1. Zn2CdMgSe2S2 [#8]: PBEsol electron band mass 0.14 m_e
2. C11H13ClN2O [#2], ε_[100] = +1.5%, uniaxial: r2SCAN+D3(BJ) (remark: doubtful) electron band mass 5.27 m_e
3. Ba2MnP2O8 [C2/m], +1.6% biaxial strain in the (001) plane: HSE06 electron band mass 0.87 m_e
4. BaSrCdP2 (barium strontium cadmium phosphide) [#36], constrained to the BaSrZnP2 lattice: LDA electron band mass 0.33 m_e
5. BaAl2O4 (barium aluminum oxide) [#182], ε_[0001] = +1.2%, uniaxial: AK13 (remark: doubtful) electron band mass 1.75 m_e
6. SnSe (tin selenide) [#11], ε_[100] = -3%, uniaxial: r2SCAN+rVV10 electron band mass 0.19 m_e
7. C6H8Br2N2Ni [#13], constrained to the C6H8Cl2N2Ni lattice: LDA electron band mass 1.73 m_e
8. CdTiN2 [I-42d]: PBEsol electron band mass 0.66 m_e
9. SnTiCl6 (tin titanium chloride) [#225]: r2SCAN (remark: doubtful) electron band mass 3.64 m_e
10. CoC4N2H4Br2 [#65]: HSE06 electron band mass 0.95 m_e
11. Zn2Na2SbAs [#115]: HSE06 electron band mass 0.04 m_e
12. BeCdSnO4 (beryllium cadmium tin oxide) [#113]: r2SCAN electron band mass 0.19 m_e